DFT results

* fcc Cu Σ5 (210)[001] symmetric tilt grain boundary with Ru segregant, solute in place of Cu, solute density per area 7.0 nm⁻²: r2SCAN meta-GGA shortest Ru-Cu distance 2.65 Å, Bader charge of the Ru solute -0.05 e, expansion normal to the boundary, relative to the clean one 0.08 Å